Within OFR2, Ba3Au2Zn2P4 (space group P-3m1) is found to have a near-Fermi-level density of states (DOS, window half-width ≈ 0.4 eV) of 0.172 states/eV per atom. The Va_{Pd}^0 defect (next to 8 Pd and 4 Zn) in TaPd6Zn (space group P4/mmm, #123) (32-atom cell) was studied in PBEsol, where its near-Fermi-level density of states (DOS, window half-width ≈ 0.4 eV) equals 0.475 states/eV per atom. Within HISS, a neutral Y-on-Ag antisite (6-fold site) in YAg5 (space group F-43m) (24-atom cell) is found to have a near-Fermi-level density of states (DOS, window half-width ≈ 0.4 eV) of 0.365 states/eV per atom. Within SOGGA11, the Ag_{Ru} defect in Ru (6.25% Ag) is found to have a near-Fermi-level density of states (DOS, window half-width ≈ 0.4 eV) of 0.931 states/eV per atom.